First-principles data

CaMg<sub>4</sub>NbO<sub>6</sub> (C2/m); SevenNet-0 (machine-learned potential); compression modulus 147 GPa
PtCuZn3 (C2/c); PET-OMat-S (machine-learned potential); compression modulus 124 GPa
LiTlCl<sub>4</sub> (C2/m); MACE-MPA-0+D3(BJ) (machine-learned potential); compression modulus 15 GPa
Be<sub>3</sub>CuSe<sub>2</sub>Te<sub>2</sub> (C2); PET-MAD-S 1.6 (machine-learned potential); compression modulus 61 GPa
Y<sub>3</sub>Ga<sub>2</sub>Sn<sub>2</sub> (C2/m); r²SCAN; compression modulus 71 GPa
TiRhP (F-43m); r²SCAN; compression modulus 185 GPa
disodium cyanamide (Na<sub>2</sub>CN<sub>2</sub>) (C2/m); SevenNet-0 (machine-learned potential) (remark: doubtful); compression modulus 43 GPa
Cu<sub>5</sub>Sb (C2/m); PBEsol; compression modulus 132 GPa
Pb2Cd2S3Te (Cm); PBEsol; compression modulus 54 GPa
Hf3TiCr2Si4 (Amm2); SevenNet-0 (machine-learned potential); compression modulus 164 GPa
Ti5Ru (P63/mmc); PET-OMat-S (machine-learned potential); compression modulus 126 GPa
MgBe<sub>7</sub>C<sub>4</sub> (P-43m); HSE06; compression modulus 189 GPa